At the DFT-HSE06 level, the (11-20) face of Mg4ZnSe5 in No. 160 (6.2-Å-thick slab) shows an EA of 3.07 eV. According to r2SCAN-L, a sheet of Pt4S3Se5 in Pm (2 layers) (remark: doubtful) has an EA of 4.49 eV. According to DFT-HSE06, the (10-11) surface of Ag2ZrCl6 in R-3 (10.9 Å film) has an EA of 4.01 eV. At the HISS level, an atomically thin sheet of RhTeBr in No. 156 (2L) (remark: doubtful) shows an EA of 3.86 eV.